| Formula | Symmetry | Case | Theory | Remark | Result |
|---|---|---|---|---|---|
| amorphous indium zinc oxide with an atomic In:Zn ratio of 2:1 | - | O atom (neighbours Zn at 2.01 Å (which has 5 O), In at 2.10 Å (6 O), In at 2.18 Å (6 O), In at 2.23 Å (6 O)), undefected host, quenched structure no. 4, broadening width 1 eV, energies corrected to reproduce the experimental peak in ZnO | LAK with a full core hole on r²SCAN geometries | such values missed their lab check; a learned potential made the glass | E_onset (O K-edge, σ = 0.25 Mb) 531.78 eV; O K-edge absorption centroid position in the 528–548 eV window 538.26 eV; O K-edge XAS peak position (1st of 2 peaks) 534.3 eV; energy of the 2nd of 2 peaks in the O K-edge XANES 537.4 eV |
| conversion of surface-bound CH3CH2OH to surface-bound CH3CH2O and one H adatom on Rh(111) with acac preadsorbed at an areal density of 1.9 nm⁻² | - | 1.57 nm² cell, acac: acetylacetonate | rev-vdW-DF2 | this method missed its lab check on clean surfaces' barriers; the barrier may be too high, as the path starts above the reactants' lowest state | forward barrier Ea,fwd, referenced to the adsorbed reactant 1.00 eV; ETS − E(separately adsorbed products) 0.85 eV |
| ScN | Fm-3m, No. 225 | cleavage along the (211) plane | DFT-r2SCAN | this method missed its lab check; may depend on the slab's thickness; leaves out plastic flow and lattice trapping | minimum Griffith mode-I fracture toughness over crack-front directions 1.52 MPa m^0.5; mode I critical stress intensity factor from the Griffith criterion, maximized over crack-front directions 1.54 MPa m^0.5 |
| m-HfO2 | - | F–In complex (FO–InHf), 3-fold Hf-coordinated O site, mean distance 2.08 Å, total magnetic moment 1 μB for q = -1 and 0 μB for q = -2 | DFT-HSE06 | one charge is never the lowest (negative U); it has rearranged away from the named sites | charge-state transition level (-1/-2) referenced to the VBM 4.64 eV; charge-state transition level (-1/-2) under the CBM 1.08 eV |
| SiBrI2(ads) → SiBrI(ads) + I(ads) on HfSi(210) (Si termination, b < c < a setting) | - | - | RPBE//rev-vdW-DF2 | - | forward barrier Ea,fwd, referenced to the adsorbed reactant 0.06 eV |
| cubic CaF2 | - | Be incorporated on the Ca sublattice (BeCa) | r²SCAN with HSE06 band edges | the host's gap may be too narrow | charge-state transition level (0/-2) referenced to the VBM 8.97 eV; charge-state transition level (0/-2) under the CBM 0.47 eV |
| solid Gd(C13H23)3 (C13H23 has SMILES C=C(C=C([CH2-])C(C)(C)C)C(C)(C)C) | - | P-1 molecular solid, 2 f.u. in each primitive cell, hypothetical packing borrowed from the analogous neodymium compound | rev-vdW-DF2 | this method missed its lab check on differences between like compounds; this functional's sublimation energies depend on the pseudopotentials | energy of sublimation in the static-lattice approximation 174.3 kJ mol⁻¹; molar enthalpy of sublimation at T = 298 K, taken as the electronic sublimation energy minus 2RT 169.4 kJ mol⁻¹; intermolecular cohesive energy (molecules fixed in their crystal conformation) 179.0 kJ mol⁻¹; molecular relaxation energy (gas-phase minimum minus isolated molecule at its crystal geometry) -4.6 kJ mol⁻¹ |
| the reaction CHNH* → CNH* + H* on Si/Ti-terminated Ti5Si3(0001) | - | - | harmonic transition-state theory on r²SCAN+rVV10//rev-vdW-DF2 | the same calculation in rev-vdW-DF2 missed its lab check on barriers; run without spin, with rev-vdW-DF2's change with spin added; the program warned about an electronic state; an adsorbed atom has sunk below the surface; the barrier may be too low, as DFT didn't follow the whole path | log10 of the reverse reaction rate per site in s⁻¹ at unit coverages and 300 °C -5.1 |
| amorphous gallium zinc oxide with an atomic Ga:Zn ratio of 2:1 | - | O atom (neighbours Ga at 1.80 Å (which has 4 O), Ga at 1.83 Å (4 O)), undefected host, quenched structure no. 6, broadening width 1 eV, energies corrected to reproduce the experimental peak in ZnO | LAK with a full core hole on r²SCAN geometries | such values missed their lab check; a learned potential made the glass | E_onset (O K-edge, σ = 0.25 Mb) 531.89 eV; O K-edge absorption centroid position in the 528–548 eV window 538.40 eV; O K-edge XAS peak position (1st of 2 peaks) 533.7 eV; energy of the 2nd of 2 peaks in the O K-edge XANES 536.9 eV |
| amorphous In-Ga-Zn-O (In:Ga:Zn = 10:1:1) | - | In atom (bonded to 5 O and 1 H; to 6 O without the defect; 2.14 Å from the defect) at an O vacancy holding one H (charge +1; as H on metal; the missing O was bonded to 3 In and 1 Ga; nearest metals Ga at 1.8 Å, In at 2.2 Å, In at 2.5 Å, In at 2.8 Å and In at 3.6 Å) | LAK on r²SCAN geometries | such values missed their lab check, which had only other elements; a learned potential made the glass; the structure isn't a minimum in HSE06 | ¹¹⁵In quadrupolar coupling constant C_Q -199 MHz |
| aqueous oxidation of the Si-Si bond of Si(NH2)3-SiH3 (a cluster model of silicon-rich nitride) by peracetic acid | - | 3 additional explicit water molecules, 1 M etchant, stepwise oxidation | PBE0-D3(BJ)/SMD//B3LYP-D4 | this method missed its lab check; the change with temperature is unreliable | log10 of the pseudo-first-order Eyring rate constant per bond in s⁻¹ at 80 °C and 1 mol/L etchant 6.2 |
| cubic InP | F-43m, No. 216 | B–H complex (B_In–H_i), charge 0, spin 1/2, about C3v symmetry, nucleus: P with 1 H at 1.94 Å and 3 In at 2.54 Å, with the most spin | r²SCAN on HSE06 geometries | this charge is never the stable one; the isotropic part lacks core polarization | isotropic hfcc a(³¹P) 510 MHz; ³¹P anisotropic hyperfine coupling constant b (A∥ = a + 2b) 186 MHz |
| ordered Hf0.5Zr0.5O2 | Pc, No. 7 | Cr incorporated on the Hf sublattice (CrHf), polar orthorhombic phase, Hf and Zr in alternate (001) planes, charge -1, spin 3/2, about C1 symmetry, nucleus: Cr with 6 O at 1.94 to 2.21 Å, part of the defect and with the most spin | DFT-HSE06 | - | atomic spin population (Voronoi partitioning) 2.893 electrons; atomic s spin population ρs (PAW sphere) 0.024 electrons; p contribution to the site's PAW-sphere spin magnetisation 0.025 electrons; integrated d spin density inside the atomic PAW sphere 2.843 electrons |
| amorphous In-Ga-Zn-O (In:Ga:Zn = 1:3:2) | - | O atom (bonded to 2 Ga and 1 Zn; 2.97 Å from the defect) at interstitial H (charge -1; as H on metal; nearest metals Zn at 1.8 Å, In at 2.0 Å, Zn at 2.0 Å, Ga at 3.1 Å and Zn at 3.6 Å) | HSE06 on r²SCAN geometries | such values missed their lab check; a learned potential made the glass; usually not the lowest form at this charge; includes a lasting rearrangement of the glass | ¹⁷O quadrupolar coupling constant C_Q 5.86 MHz |
| PbF2(111) in the β phase | - | ligand transfer F* + AlCl(CH3)2 → Cl* + AlF(CH3)2, which hands Cl to a top Pb atom (originally bonded to 7 F), 1.35 nm² surface cell | HSE06-D3(BJ)//r²SCAN+rVV10 | not checked against measurements; may include a rearrangement of the surface | reaction energy from the separated reactants to the separated products -0.41 eV |
| monoclinic Ga2O3 | - | Be–Be complex (BeGa–BeGa), charge -1, spin 1/2, on the Ga site with 4 O at a mean 1.84 Å and the Ga site with 4 O at a mean 1.84 Å, about Cs symmetry, nucleus: Ga with 6 O at 1.92 to 2.12 Å, 2.12 Å from the atom with the most spin | DFT-HSE06 | the sign means little, as η is near 1 | e²qQ/h for ⁶⁹Ga 17.3 MHz; nuclear quadrupole coupling asymmetry η 0.90 |